a mean-field microkinetic model on rev-vdW-DF2 (worse than guessing on published processes) gives thermal ALD of Ni on Ni(111) from Ni(CH2CHCH2)2, then O2 (doses: 10 Pa for 2 s then 100 Pa for 10 s, with 5 s purges) (remark: this model missed its lab check; the growth of metal is probably false, as such processes give oxides; may miss an oxide, with no Hubbard U; the model has no sink for the precursor's carbon, so any that stays limits growth; saturation is unsure, as dense layers rebuild the surface; no growth of Ni, with solid C favoured; that may be false, as this functional puts deposition too far uphill) a net Ni growth per cycle at 100 °C of 0.00 atoms/nm².